Simulation summary

Task: estimate the r2SCAN meta-GGA result for Ba2Pd6SbTe in No. 12.
Answer: mean interband ε″ (800–2500 nm) 16

Q: What does r2SCAN meta-GGA give for MgPd8Sb2 in No. 71?
A: The mean interband ε″ (800–2500 nm) is 40.

Task: estimate the r2SCAN meta-GGA result for Rh2IrGa3 in No. 123.
Answer: mean interband ε″ (800–2500 nm) 20

Task: estimate the r2SCAN meta-GGA result for TiNi5Si in No. 123.
Answer: mean interband ε″ (800–2500 nm) 33

Task: estimate the r2SCAN meta-GGA result for Ag3Zn2 in No. 12.
Answer: mean interband ε″ (800–2500 nm) 22

Task: estimate the r2SCAN meta-GGA result for HfPdAu2 in No. 59.
Answer: mean interband ε″ (800–2500 nm) 24

Task: estimate the r2SCAN meta-GGA result for TiPt12Zn3 in No. 123.
Answer: mean interband ε″ (800–2500 nm) 43

Q: What does r2SCAN meta-GGA give for NbRhPt2 in No. 123?
A: The mean interband ε″ (800–2500 nm) is 40.

Q: What does r2SCAN meta-GGA give for AcNiSn2 in No. 63?
A: The mean interband ε″ (800–2500 nm) is 23.

Q: What does r2SCAN meta-GGA give for CaFeRuGe2 in I-4m2?
A: The mean interband ε″ (800–2500 nm) is 20.

Q: What does r2SCAN meta-GGA give for MgRh2Si2 in I4/mmm?
A: The mean interband ε″ (800–2500 nm) is 22.

Q: What does r2SCAN meta-GGA give for ScCuAg in P4/nmm?
A: The mean interband ε″ (800–2500 nm) is 20.

Q: What does r2SCAN meta-GGA give for CaLa2Pt2 in P4/mbm?
A: The mean interband ε″ (800–2500 nm) is 38.

Task: estimate the r2SCAN meta-GGA result for LaPdCuAl5 in No. 44.
Answer: mean interband ε″ (800–2500 nm) 28

Task: estimate the r2SCAN meta-GGA result for Ru2NbIn in No. 123.
Answer: mean interband ε″ (800–2500 nm) 20

Q: What does r2SCAN meta-GGA give for Tm2ReB6 in Pbam?
A: The mean interband ε″ (800–2500 nm) is 18.

Q: What does r2SCAN meta-GGA give for Sc3Ru3Ge2Si in No. 189?
A: The mean interband ε″ (800–2500 nm) is 17.

Q: What does r2SCAN meta-GGA give for W5Mn in No. 65?
A: The mean interband ε″ (800–2500 nm) is 53.

Q: What does r2SCAN meta-GGA give for Y5AgGa2 in No. 140?
A: The mean interband ε″ (800–2500 nm) is 40.

Task: estimate the r2SCAN meta-GGA result for SrRh2GeP in No. 107.
Answer: mean interband ε″ (800–2500 nm) 22

Task: estimate the r2SCAN meta-GGA result for Y4GaAsS2 in No. 10.
Answer: mean interband ε″ (800–2500 nm) 20

Task: estimate the r2SCAN meta-GGA result for Rh2SiSb in No. 31.
Answer: mean interband ε″ (800–2500 nm) 11

Task: estimate the r2SCAN meta-GGA result for TaIrZn2 in No. 59.
Answer: mean interband ε″ (800–2500 nm) 22

Task: estimate the r2SCAN+rVV10 result for TiTaSe4 in No. 12.
Answer: mean interband ε″ (800–2500 nm) 13

Q: What does r2SCAN meta-GGA give for ordered Ba0.5Sr0.5In2 in No. 44?
A: The mean interband ε″ (800–2500 nm) is 27.

Q: What does r2SCAN meta-GGA give for Pd4PtBi2 in No. 12?
A: The mean interband ε″ (800–2500 nm) is 47.

Task: estimate the r2SCAN meta-GGA result for Ag3Au3Al2 in No. 189.
Answer: mean interband ε″ (800–2500 nm) 44

Task: estimate the r2SCAN meta-GGA result for BaRhIrZn in No. 160.
Answer: mean interband ε″ (800–2500 nm) 18

Task: estimate the r2SCAN+rVV10 result for MnVS4 in No. 10.
Answer: mean interband ε″ (800–2500 nm) 14

Task: estimate the r2SCAN meta-GGA result for LaPd12Bi3 in No. 123.
Answer: mean interband ε″ (800–2500 nm) 40

Task: estimate the r2SCAN meta-GGA result for ZrMnAu4 in P4/mmm.
Answer: mean interband ε″ (800–2500 nm) 26

Q: What does r2SCAN meta-GGA give for Hf4CN3 in No. 221?
A: The mean interband ε″ (800–2500 nm) is 16.